{"compound": "Sb2O2Se", "space_group": "#139", "system": "(001) face", "method": "r2SCAN", "remark": "may be polar", "surface energy [J/m2]": 0.96}
{"compound": "rubidium lithium niobium oxide RbLi6NbO6", "space_group": "#166", "system": "(10-11) face", "method": "r2SCAN", "remark": "may be polar", "surface energy [J/m2]": 0.96}
{"compound": "Na2Zn2Si2O7", "space_group": "Ama2", "system": "(100) surface", "method": "r2SCAN", "remark": "may be polar", "surface energy [J/m2]": 1.25}
{"compound": "scandium tantalum nitride Sc4TaN5", "space_group": "#71", "system": "(105) face", "method": "r2SCAN", "surface energy [J/m2]": 1.45}
{"compound": "tantalum carbide Ta3C2", "space_group": "#166", "system": "(01-15) face", "method": "r2SCAN", "surface energy [J/m2]": 2.21}
{"compound": "Sc4PdZn3 intermetallic", "space_group": "#229", "system": "(321) face", "method": "r2SCAN", "surface energy [J/m2]": 1.52}
{"compound": "hafnium zinc nitride Hf4ZnN2", "space_group": "#63", "system": "(023) face", "method": "r2SCAN+rVV10", "surface energy [J/m2]": 2.42}
{"compound": "barium nickel tungsten oxide Ba2NiWO6", "space_group": "#225", "system": "(111) face", "method": "r2SCAN+U", "surface energy [J/m2]": 1.07}
{"compound": "barium zinc fluoride Ba2Zn3F10", "space_group": "#12", "system": "(11-1) face", "method": "r2SCAN+rVV10", "surface energy [J/m2]": 0.76}
{"compound": "calcium niobium oxide Ca4Nb2O9", "space_group": "#165", "system": "(10-14) face", "method": "r2SCAN", "surface energy [J/m2]": 1.03}
{"compound": "strontium gold antimonide Sr2AuSb", "space_group": "#225", "system": "(111) face", "method": "r2SCAN+rVV10", "remark": "may be polar", "surface energy [J/m2]": 0.74}
{"compound": "marcasite-type RuAs2", "space_group": "#58", "system": "(101) face", "method": "r2SCAN", "surface energy [J/m2]": 1.39}